Computed values

formula	space group	theory	remark	bulk modulus B_0 [GPa]	experiment
hexagonal OPb	P63/mmc	DFT-PBEsol	-	96	OPb (massicot, Pbcm): bulk modulus 23 GPa (compression)
tetragonal Bi2O2Te	I4/mmm	DFT-PBEsol	-	81	-
monoclinic AsNaS2	C2/c	PET-MAD-S 1.6 (machine-learned potential)	-	25	-
tetragonal Al2CaS4	I422	PET-OMat-S (machine-learned potential)	-	40	-
monoclinic Cd2S2SeTeZn2	Cm	Stillinger-Weber (force field)	-	68	-
Zr2V2CN	P2/m	SevenNet-0 (machine-learned potential)	-	150	-
tetragonal AlIn3Ta6Zn2	I4mm	PET-OMAD-S (machine-learned potential)	-	160	-
ScSbO4	Cmmm	PET-OMAD-S (machine-learned potential)	-	177	-
NbVW2	P4/mmm	DFT-PBEsol	-	254	-
tetragonal Au2MgSc	P4/mmm	DFT-PBEsol	-	97	-
tetragonal Ba2S2Se2Ta	I4/mmm	DFT-PBEsol	-	66	-
TiPd2O6	P-31m	MACE-MPA-0 (machine-learned potential)	-	191	-
orthorhombic Al5O3P3	Pmm2	DFT-HSE06	-	89	-
tetragonal AlCuY2	P4/mmm	PET-OMAD-S (machine-learned potential)	-	65	-
hexagonal AlHf4N2Zn	P-6m2	DFT-PBEsol	-	160	-
orthorhombic AuPt3Ru2V2	Fmmm	DFT-PBEsol	-	276	-
monoclinic Ca2N6SrZr3	C2/m	HSE03	-	172	-
monoclinic Ca2CoNi2	C2/m	DFT-r2SCAN	not the ground state	68	-
tetragonal Al2BaSe4	I422	DFT-PBEsol	-	32	-
trigonal As2CaSr2	P-3m1	DFT (LDA)	-	44	-
orthorhombic CdHg4Se2Te3	Imm2	PET-OMat-S (machine-learned potential)	-	36	-
rhombohedral Mg2S7Zn5	R3m	PET-OMat-S (machine-learned potential)	-	65	-
orthorhombic Ge2Si4Ti2V	C222	MACE-MPA-0 (machine-learned potential)	-	157	-
hexagonal CTi2V	P63/mmc	DFT-PBEsol	-	160	-